First-principles data

Ge5 Mn12 (#155), neutral manganese on the germanium site (Mn_Ge) (10-fold site), 34 atoms per supercell
functional: r2SCAN meta-GGA
density of states within about 0.4 eV of the Fermi energy: 0.692 states/eV per atom
spin polarisation of the electronic states near the Fermi level: -45.48 %
total spin moment per cell: 87.65 μB
maximum site-projected spin moment: 3.847 μB

Cu2 S4 Si1 Sr1(100) (#121), thickness t = 9.2 Å
functional: DFT (PBEsol)
surface energy γ: 0.43 J m-2

Hf1 O8 Ti2 W1(100) (#65), thickness t = 9.9 Å
functional: MS-B86bl
remark: doubtful: it includes the strain energy of another functional's geometry
surface energy γ: 0.87 J m-2

B2 N1 P1(100) (#31), thickness t = 12.9 Å
functional: r2SCAN meta-GGA
E_vac − E_CBM: 3.81 eV

Eu1 In4(110) (#12), thickness t = 8.8 Å
functional: DFT (PBEsol)
magnetic moment: 1.42 μB per atom

F6 Fe1 Y1(001) (#225), thickness t = 12.3 Å
functional: DFT-LDA
remark: doubtful: it includes the strain energy of another functional's geometry
surface energy γ: 0.66 J m-2

Ge2O3 (R-3), sheet, 2 layers
functional: r2SCAN meta-GGA
ionization energy: 5.98 eV

Cr1 Ir1(100) (#51), thickness t = 6.3 Å
functional: DFT (PBEsol)
mean nearest-neighbour distance: 2.504 Å
film thickness t from the outermost nuclear positions: 4.081 Å
min. internuclear distance: 2.487 Å